formula, space group, case, theory, remark, result
Ga2ZnCuRh4, P4/mmm, "silver at the copper position, 1 in every 4 substituted", r²SCAN, -, substitution energy 0.98 eV
Zn2CdMgSe4, Cm, "antimony at the selenium position (next to 1 Cd, 1 Mg and 2 Zn), 1 in every 16 substituted", r²SCAN, -, net spin moment of the cell 1 μB; largest spin moment on one atom 0.281 μB
Ru2LaGeP (100), I4mm, 6.2 Å thick, r²SCAN, -, density of states within about 0.2 eV of the Fermi level 0.737 states/eV per atom
Mg6Pd8SbAs, P2/m, -, GGA-PBEsol, -, volume 15.8 Å³ per atom
PtS2, R-3m, "2D form, 2L", rev-vdW-DF2, -, ionization potential 6.12 eV
Cu4Ag3InCo2, Amm2, -, MACE-MPA-0 (machine-learned potential), -, formation energy 0.15 eV per atom
Al3PdAg, P3m1, -, PET-MAD-S 1.6 (machine-learned potential), -, volume 16.7 Å³ per atom
Ga2In6Sr, P4/mmm, "aluminum at the gallium position, 1 in every 8 substituted", GGA-PBEsol, -, density of states within about 0.4 eV of the Fermi level 0.433 states/eV per atom
MgZnSe2, Pmc21, "(010) surface, 7.1 Å film", HSE, -, ionization potential 6.56 eV
Al2In2As2PSb, Cm, -, GGA-PBEsol, -, energy of mixing from In2Al2P3Sb and In2Al2As3Sb in the Cm structure 1.617 meV/atom
VNb3Ta2C3, P3m1, -, HSE, -, density of states within about 0.4 eV of the Fermi level 0.267 states/eV per atom
Al2Ag6La, P4/mmm, "neutral lanthanum vacancy, 36-atom host supercell, chemical potentials taken from the elemental phases", HSE, doubtful: it includes the strain energy of another functional's geometry, formation energy 4.37 eV